{"formula": "corundum (Al₂O₃)", "case": "lanthanum on the aluminum site complexed with hafnium on the aluminum site", "xc": "HSE06", "remark": "some electrons of Hf_Al–La_Al(-2) may be the host's own; the host may rearrange around Hf_Al–La_Al(-2)", "total spin moment for q = -2 [μ_B]": 1}
{"formula": "zircon-type ZrSiO₄", "case": "yttrium on the zirconium site complexed with nitrogen on the oxygen site", "xc": "HSE06", "total spin moment for q = 0 [μ_B]": 2, "total spin moment for q = -1 [μ_B]": 1, "total spin moment for q = -2 [μ_B]": 0}